Calculated properties

Crystal & Space group & Theory & Lowest zone-centre optic mode frequency (negative when imaginary) [1/cm] \\
\hline
InAlAsSb & Pm & SevenNet-0 (machine-learned potential) & 46.07 \\